First-principles data

1. clean InSb (110), reaction P2(g) → P2* (adsorption of a growth species), surface supercell of 1.80 nm²: rev-vdW-DF2//r2SCAN+rVV10 (remark: not checked against measurements) energy of adsorption (negative when energetically favourable) -0.97 eV
2. one O2 molecule on free-standing monolayer h-BN with a triangular 16-atom hole (ten B and six N) whose 12 rim atoms are replaced by O, relaxed defect not equivalent on both faces, the upper face chosen by convention: r2SCAN+rVV10 (remark: r2SCAN+rVV10 missed its lab check on the few such cases measured) ΔE_ads for physisorption on the top side, negative when bound -0.078 eV